DFT results

Q: What does DFT (r2SCAN) give for VCrIrSi [F-43m] (remark: doubtful: it includes the strain energy of another functional's geometry)?
A: The formation energy from the elements is -0.48 eV/atom.

Q: What does rVV10 give for LaH2I [R-3m]?
A: The mh* (harmonic average over directions) is 2.560 m₀, the Voigt–Reuss–Hill shear modulus is 20.44 GPa, the E_VRH is 51.29 GPa, the elastic constant C11 is 97.25 GPa and the elastic constant C12 is 27.06 GPa.

Q: What does DFT (r2SCAN) give for the (11-20) facet of Bi2AsS [R-3m] (6.0-Å-thick slab)?
A: The specific surface energy is 0.49 J/m².

Task: estimate the DFT (r2SCAN) result for Ni substituting for Pd (site 2 of 3) in Hf3Pd5 [P4/mmm] (1 in 20).
Answer: substitutional energy 0.71 eV